| Formula | Space group | System | measured | Functional | Remark | Result |
|---|---|---|---|---|---|---|
| monoclinic Pt$_{2}$SSe$_{2}$Te | #8 | - | - | rVV10 | - | density of electronic states g(E) within roughly 0.4 eV on either side of the Fermi level 0.289 states/eV per atom |
| rhombohedral SnGe$_{3}$ | #148 | (11$\bar{2}$0) surface plane, 10.3 Å slab | - | MACE-MPA-0 (machine-learned potential) | - | surface energy per unit area 0.57 J m-2 |
| montroydite (HgO) | Pnma | As substituting for Hg, 1 in 16 | - | HSE06 hybrid DFT | doubtful: it includes the strain energy of another functional's geometry | substitution energy 0.08 eV |
| HfNiAl5 | P4/mmm | neutral Ni interstitial, 28-atom cell, from the pure elements | - | r2SCAN+rVV10 | - | defect formation enthalpy ΔH$_{f}$ -0.55 eV |
| wurtzite CdTe | - | Mn replacing Cd (Mn$_{\mathrm{Cd}}$), on 1 of 18 sublattice sites | - | r2SCAN+rVV10 | doubtful: it includes the strain energy of another functional's geometry | substitution energy -0.09 eV |
| orthorhombic SrN$_{6}$ | #70 | - | - | HSE06 hybrid DFT | - | mean atomic volume 15.2 Å³ per atom |
| orthorhombic Ga$_{2}$Al$_{3}$As$_{3}$Sb$_{2}$ | #44 | (100) surface plane, 4.1 Å slab | - | r2SCAN meta-GGA | - | conduction band minimum below the vacuum level 3.84 eV |
| Na15PbLi16S16 | I4mm | - | - | PBEsol0 | - | computed largest spacing between adjacent energy levels near the Fermi level 2.178 eV; computed energy gap between occupied and unoccupied states 1.765 eV; max. atomic spin moment m$_{s}$ 0.313 μ_B |
| tetragonal MgZrN$_{2}$ | #141 | (110) surface plane, 4.7 Å slab | - | HSE06 hybrid DFT | - | conduction band minimum below the vacuum level 3.13 eV |
| hexagonal HfTi$_{3}$C$_{2}$ | #194 | neutral N at an interstitial site (N$_{\mathrm{i}}$), 48-atom simulation cell | - | r2SCAN meta-GGA | - | density of electronic states g(E) within roughly 0.4 eV on either side of the Fermi level 0.533 states/eV per atom |
| rhabdophane-type LaPO$_{4}$ | - | Ge replacing P (Ge$_{\mathrm{P}}$), on 1 of 6 sublattice sites | - | GGA-PBEsol | - | total magnetization of the cell 0.980 μ_B; max. atomic spin moment m$_{s}$ 0.106 μ_B |
| LaAg2Zn2 | I4/mmm | (100) surface, 6.4 Å film | - | HSE06 hybrid DFT | - | E$_{vac}$ − E$_{F}$ 3.35 eV |
| CoNi$_{3}$Cu$_{2}$ | - | thin film exposing the (0001) face, ~12 Å thick, outermost Ni replaced by Ru | - | GGA-PBEsol | - | magnetic moment 0.52 μ_B/atom |
| Sc3As2S | Immm | (010) surface, 5.3 Å film | - | DFT-LDA | - | E$_{vac}$ − E$_{F}$ 3.87 eV |
| orthorhombic MgVO$_{3}$ | #63 | Pd replacing Mg (Pd$_{\mathrm{Mg}}$), on 1 of 6 sublattice sites | - | r2SCAN meta-GGA | - | max. atomic spin moment m$_{s}$ 0.788 μ_B |
| rhombohedral Sc$_{4}$PtNi$_{2}$Au | #166 | (11$\bar{2}$0) surface plane, 11.4 Å slab | - | r2SCAN meta-GGA | - | average nearest-neighbour interatomic distance 2.680 Å; slab thickness between the outermost nuclei 9.300 Å; minimum atomic pair distance r$_{min}$ 2.524 Å |
| tetragonal Ca$_{2}$Ru$_{2}$O$_{7}$ | #141 | Cl replacing O (Cl$_{\mathrm{O}}$) (next to 4 Ca), on 1 of 28 sublattice sites | - | SevenNet-l3i5 (machine-learned potential) | - | substitution energy 0.52 eV |
| Ga7BAs4Sb4 | Amm2 | Ge substituting for As (site 1 of 3), 25% Ge | - | r2SCAN+D3(BJ)-ATM | - | computed largest spacing between adjacent energy levels near the Fermi level 0.212 eV; computed energy gap between occupied and unoccupied states 0.000 eV |
| yavapaiite-type BaHfP$_{2}$O$_{8}$ | - | As replacing O (As$_{\mathrm{O}}$) (site 3 of 3), on 1 of 32 sublattice sites | - | HSE06 hybrid DFT | - | computed largest spacing between adjacent energy levels near the Fermi level 2.427 eV; computed energy gap between occupied and unoccupied states 1.986 eV; total magnetization of the cell 1 μ_B; max. atomic spin moment m$_{s}$ 0.355 μ_B |
| beta-WO$_{3}$ | #60 | vanadium replacing W, on 1 of 8 sublattice sites | undoped WO3 (phase not stated): band gap 2.8 eV (indirect, approximate) | HSE06 hybrid DFT | - | computed largest spacing between adjacent energy levels near the Fermi level 2.318 eV; computed energy gap between occupied and unoccupied states 0.000 eV |
| monoclinic Ba$_{2}$CuP$_{2}$O$_{8}$ | #12 | (001) surface plane, 19.8 Å slab | - | HISS | not the ground state | magnetic moment 0.08 μ_B/atom |
| hexagonal Bi$_{2}$Si$_{3}$O$_{9}$ | #176 | Ir replacing Si (Ir$_{\mathrm{Si}}$), on 1 of 6 sublattice sites | - | HSE06 hybrid DFT | doubtful: the cells may differ in a second way, such as a distortion that only some of them made, so their differences needn't come from the stated change | mean distance between the dopant and its 4 nearest neighbours 1.924 Å |
| monoclinic Pb$_{5}$SnS$_{6}$ | #12 | neutral Pb vacancy (V$_{\mathrm{Pb}}$) (site 3 of 3), supercell size: 36 atoms, reference: pure elements | - | GGA-PBEsol | doubtful | defect formation enthalpy ΔH$_{f}$ 1.63 eV |
| monoclinic BaSrPdAg | #5 | - | - | r2SCAN meta-GGA | - | density of electronic states g(E) within roughly 0.4 eV on either side of the Fermi level 0.494 states/eV per atom; G$_{VRH}$ 15.42 GPa; Hill-averaged Young's modulus 39.81 GPa; Voigt-Reuss-Hill Poisson ratio ν$_{VRH}$ 0.291; polycrystalline longitudinal elastic wave velocity v$_{l}$ 2.995 km s⁻¹; transverse sound velocity v$_{t}$ of the polycrystalline aggregate 1.627 km s⁻¹ |